Simulation summary

Formula; Space group; Method; Calculated band gap [eV]
cubic RbKSi2; P23; r2SCAN meta-GGA; 1.55
monoclinic BaSr2As2S6; Cc; HSE06 hybrid DFT; 2.99
monoclinic KAlTeSe; C2/c; HSE06 hybrid DFT; 3.37
triclinic Cu16InB15Se16S16; P1; r²SCANh; 2.34
K6Cu3MnTa2Se4S8; Fddd; r²SCANh; 1.23
AuAlS2; P63/mmc; B3LYP; 3.08
monoclinic BeSi4O9; C2; HSEsol; 7.40
Ag16FeAl7B8O32; P1; HSE06 hybrid DFT; 0.88
In16Sn16O55Se; Cmm2; r2SCAN meta-GGA; 0.66
trigonal Hf4Se7S; P3m1; HSE06 hybrid DFT; 1.19
Cs2LuYSi2S8; C2; HSE06 hybrid DFT; 3.55
cubic YBi2Mn3O11; Pn-3; HSE06 hybrid DFT; 0.00
trigonal Ga3MoTe5; P312; HSE06 hybrid DFT; 1.22
orthorhombic MgTa2N4; Cmcm; HSE06 hybrid DFT; 1.29
tetragonal SrPt2O5; P42/mnm; r2SCAN meta-GGA; 0.89
orthorhombic CuV2O5; Pnma; HSE06 hybrid DFT; 1.60